First-principles data

Compound	Symmetry	Case	Functional	Remark	Result
SrMgAg2	Pnma	-	r2SCAN+rVV10	-	energy of formation -0.19 eV per atom
ordered Mg0.75Zn0.25Te	Pmn21, no. 31	(230) surface	r2SCAN+rVV10	-	surface energy 0.42 J/m²
RbNaSmNbO5	P4/nmm, no. 129	-	DFT-HSE06	4f levels left out	calculated least direct gap 5.01 eV
ordered MgTe0.2Se0.8	I-4m2, no. 119	-	DFT-HSE06	-	calculated band gap 2.78 eV
NbWB2	Amm2, no. 38	-	DFT-r2SCAN	-	bulk modulus 315 GPa
Cu6ZnAl3	P21/m, no. 11	(010) surface	DFT-r2SCAN	-	surface energy 1.32 J/m²
Mg2SnO4	Pbam, no. 55	-	HSE06 with spin-orbit coupling where it matters, at 300 K	-	density-of-states mass of the electrons in HSE06 0.33 mₑ
Ce3Ni6Si2	Im-3m, no. 229	-	DFT-r2SCAN	-	largest atomic moment 0.48 μB; magnetisation 0.21 T; size of the spin polarisation at Fermi level 91 %; lead of parallel spins over the best other order 19 meV per magnetic atom